With LAK on r2SCAN geometries, we obtain for an H atom (neighbours Ga at 1.53 Å (which has 4 O); nearest O at 2.48 and 2.79 Å) at an O vacancy holding two H (charge 0; as two H on metals; the missing O was bonded to 3 Ga; nearest metals Ga at 1.9 Å, Ga at 2.1 Å, Ga at 2.6 Å, Ga at 3.0 Å and Ga at 3.4 Å) in amorphous Ga-Zn oxide (Ga:Zn = 5:1) (remark: such values missed their lab check, which had only other elements; a learned potential made the glass) a quadrupole coupling C_Q of ²H of 0.085 MHz and a field-gradient asymmetry η of 0.02.
With HSE06 on r2SCAN geometries, we obtain for an H atom (neighbours Ga at 1.58 Å (which has 3 O), Ga at 2.11 Å (4 O); nearest O at 2.52 and 2.59 Å) at an O vacancy holding one H (charge +1; as H on metal; the missing O was bonded to 2 Ga and 1 Zn; nearest metals Ga at 1.7 Å, Ga at 2.2 Å, Zn at 2.7 Å, Ga at 2.9 Å and Ga at 3.5 Å) in amorphous In-Ga-Zn oxide (In:Ga:Zn = 1:4:1) (remark: such values missed their lab check, which had only other elements; a learned potential made the glass) a quadrupole coupling C_Q of ²H of 0.081 MHz and a field-gradient asymmetry η of 0.10.
With r²SCAN, we obtain for an H atom (neighbours Ga at 1.56 Å (which has 3 O); nearest O at 2.66 and 2.68 Å) at an O vacancy holding one H (charge -1; as H on metal; the missing O was bonded to 3 Ga; nearest metals Ga at 1.7 Å, Ga at 2.0 Å, Ga at 2.2 Å, Ga at 3.0 Å and Zn at 3.3 Å) in amorphous InGaZnO4 (cooled at 3 K/ps) (remark: such values missed their lab check, which had only other elements; a learned potential made the glass; metals trap two of the electrons, and in HSE06 such forms are almost never as stable as charge +1) a quadrupole coupling C_Q of ²H of 0.084 MHz and a field-gradient asymmetry η of 0.04.
With HSE06 on r2SCAN geometries, we obtain for an H atom (neighbours Ga at 1.53 Å (which has 3 O), Ga at 1.93 Å (3 O); nearest O at 2.62 and 2.74 Å; H at 1.89 Å) at an O vacancy holding two H (charge 0; as two H on metals; the missing O was bonded to 1 In and 2 Ga; nearest metals Ga at 1.6 Å, Ga at 2.1 Å, In at 2.4 Å, Ga at 3.2 Å and Ga at 3.6 Å) in amorphous indium-gallium oxide (1:5 In:Ga) (remark: such values missed their lab check, which had only other elements; a learned potential made the glass) a quadrupole coupling C_Q of ²H of 0.102 MHz and a field-gradient asymmetry η of 0.06.
With r²SCAN, we obtain for an H atom (neighbours Zn at 1.68 Å (which has 3 O), Zn at 1.74 Å (4 O), In at 1.95 Å (3 O); nearest O at 2.49 and 2.65 Å) at an O vacancy with two H 4.1 and 4.2 Å away (charge 0; as two H on metals; the missing O was bonded to 4 In; the metals nearest to the vacant site are In at 2.3 Å, In at 2.6 Å, In at 2.6 Å, In at 2.8 Å and Zn at 3.0 Å) in amorphous indium-zinc oxide (1:2 In:Zn) (remark: such values missed their lab check, which had only other elements; a learned potential made the glass) a quadrupole coupling C_Q of ²H of -0.055 MHz and a field-gradient asymmetry η of 0.23.
With LAK on r2SCAN geometries, we obtain for an H atom (neighbours Zn at 1.54 Å (which has 3 O), Ga at 1.83 Å (4 O); nearest O at 2.22 and 2.55 Å) at an O vacancy with one H 3.3 Å away (charge -1; as H on metal; the missing O was bonded to 2 Ga and 1 Zn; the metals nearest to the vacant site are Ga at 1.6 Å, In at 2.0 Å, Ga at 2.2 Å, Zn at 3.3 Å and In at 3.7 Å) in amorphous InGaZnO_x (In/Ga/Zn molar ratio 10/1/1) (remark: such values missed their lab check, which had only other elements; a learned potential made the glass; it may ionize in a larger cell; metals trap two of the electrons, and in HSE06 such forms are almost never as stable as charge +1; includes a lasting rearrangement of the glass) a quadrupole coupling C_Q of ²H of 0.087 MHz and a field-gradient asymmetry η of 0.28.
Calculations on an H atom (neighbours In at 1.75 Å (which has 4 O), In at 2.29 Å (5 O); nearest O at 2.56 and 2.57 Å) at an O vacancy holding one H (charge -1; as H on metal; the missing O was bonded to 2 In and 1 Ga; nearest metals Zn at 1.6 Å, Ga at 1.7 Å, In at 2.3 Å, In at 2.5 Å and In at 3.7 Å) in amorphous InGaZnO_x (In/Ga/Zn molar ratio 1/2/1) with LAK on r2SCAN geometries (remark: such values missed their lab check, which had only other elements; a learned potential made the glass; metals trap two of the electrons, and in HSE06 such forms are almost never as stable as charge +1) yield a quadrupole coupling C_Q of ²H of 0.056 MHz and a field-gradient asymmetry η of 0.30.
Calculations on an H atom (neighbours Ga at 1.63 Å (which has 3 O), In at 1.87 Å (4 O); nearest O at 2.48 and 2.66 Å) at interstitial H (charge -1; as H on metal; nearest metals Ga at 1.6 Å, In at 1.9 Å, Ga at 2.9 Å, Ga at 3.3 Å and In at 3.6 Å) in amorphous indium-gallium oxide (1:2 In:Ga) with HSE06 on r2SCAN geometries (remark: such values missed their lab check, which had only other elements; a learned potential made the glass; usually not the lowest form at this charge) yield a quadrupole coupling C_Q of ²H of 0.077 MHz and a field-gradient asymmetry η of 0.39.
Calculations on an H atom (neighbours Ga at 1.75 Å (which has 4 O), Zn at 1.81 Å (4 O); nearest O at 2.45 and 2.62 Å) at interstitial H (charge -1; as H on metal; nearest metals Ga at 1.8 Å, Zn at 1.8 Å, Zn at 2.8 Å, In at 2.9 Å and Ga at 3.1 Å) in amorphous InGaZnO_x (In/Ga/Zn molar ratio 1/3/2) with r²SCAN (remark: such values missed their lab check, which had only other elements; a learned potential made the glass; usually not the lowest form at this charge) yield a quadrupole coupling C_Q of ²H of 0.033 MHz and a field-gradient asymmetry η of 0.81.
With r²SCAN, we obtain for an H atom (neighbours Zn at 1.55 Å (which has 3 O), Zn at 1.75 Å (4 O), Zn at 1.92 Å (4 O); nearest O at 2.13 and 2.72 Å) at interstitial H (charge -1; as H on metal; nearest metals Zn at 1.5 Å, Zn at 1.8 Å, Zn at 1.9 Å, Zn at 2.9 Å and Zn at 3.4 Å) in amorphous InGaZnO_x (In/Ga/Zn molar ratio 2/1/3) (remark: such values missed their lab check, which had only other elements; a learned potential made the glass; usually not the lowest form at this charge; includes a lasting rearrangement of the glass) a quadrupole coupling C_Q of ²H of 0.087 MHz and a field-gradient asymmetry η of 0.35.
Calculations on an H atom (of a hydroxyl; nearest O at 0.988 and 1.76 Å; its O has Zn at 2.04 Å (which has 5 O), Zn at 2.10 Å (4 O), Zn at 2.15 Å (4 O), In at 2.63 Å (4 O)) at interstitial H (charge -1; as a hydroxyl; nearest metals Zn at 2.3 Å, Zn at 2.4 Å, Zn at 2.5 Å, Zn at 2.5 Å and Zn at 2.5 Å) in amorphous indium-zinc oxide (1:3 In:Zn) with LAK on r2SCAN geometries (remark: such values missed their lab check, which had only other elements; a learned potential made the glass; it may ionize in a larger cell; metals trap two of the electrons, and in HSE06 such forms are almost never as stable as charge +1) yield a quadrupole coupling C_Q of ²H of 0.231 MHz and a field-gradient asymmetry η of 0.04.
Calculations on an H atom (of a hydroxyl; nearest O at 0.988 and 1.94 Å; its O has Ga at 1.97 Å (which has 5 O), In at 2.13 Å (4 O), In at 2.60 Å (6 O)) at interstitial H (charge +1; as a hydroxyl; nearest metals Ga at 2.5 Å, In at 2.6 Å, In at 2.9 Å, In at 3.0 Å and In at 3.1 Å) in amorphous indium-gallium oxide (3:1 In:Ga) with LAK on r2SCAN geometries (remark: such values missed their lab check, which had only other elements; a learned potential made the glass) yield a quadrupole coupling C_Q of ²H of 0.227 MHz and a field-gradient asymmetry η of 0.06.
Calculations on an H atom (neighbours Zn at 1.57 Å (which has 3 O), Zn at 1.85 Å (3 O); nearest O at 2.46 and 2.49 Å) at interstitial H (charge -1; as H on metal; nearest metals Zn at 1.6 Å, Zn at 1.8 Å, Ga at 2.5 Å, Zn at 3.1 Å and In at 3.2 Å) in amorphous InGaZnO_x (In/Ga/Zn molar ratio 1/3/6) with HSE06 on r2SCAN geometries (remark: such values missed their lab check, which had only other elements; a learned potential made the glass; usually not the lowest form at this charge) yield a quadrupole coupling C_Q of ²H of 0.067 MHz and a field-gradient asymmetry η of 0.37.
With r²SCAN, we obtain for an H atom (neighbours In at 1.83 Å (which has 5 O), In at 2.27 Å (5 O), In at 2.40 Å (5 O); nearest O at 2.70 and 2.81 Å) at interstitial H (charge -1; as H on metal; nearest metals In at 1.8 Å, In at 2.3 Å, In at 2.4 Å, In at 3.6 Å and In at 3.7 Å) in amorphous indium-zinc oxide (5:1 In:Zn) (remark: such values missed their lab check, which had only other elements; a learned potential made the glass; usually not the lowest form at this charge; includes a lasting rearrangement of the glass) a quadrupole coupling C_Q of ²H of 0.046 MHz and a field-gradient asymmetry η of 0.45.